Computed values

LAK on r²SCAN geometries gives a Zn atom (bonded to 4 O; 3.51 Å from the defect) at interstitial H (charge -1; as H on metal; nearest metals Ga at 1.6 Å, In at 2.3 Å, Zn at 2.7 Å, Ga at 3.0 Å and Ga at 3.0 Å) in amorphous InGaZnO4 of low density (4.75 g/cm³) (remark: such values missed their lab check; a learned potential made the glass; usually not the lowest form at this charge; includes a lasting rearrangement of the glass) a quadrupole coupling C_Q of ⁶⁷Zn of 21.7 MHz.